Crystal & Symmetry & Case & Theory & Volume [Å³ per atom] \\
\hline
Y$_{2}$NiAuC & #123 & - & DFT (PBEsol) & 17.8 \\
Ru$_{2}$Al$_{3}$ & #139 & +1% uniaxial strain along [100] & r2SCAN-L & 13.6 \\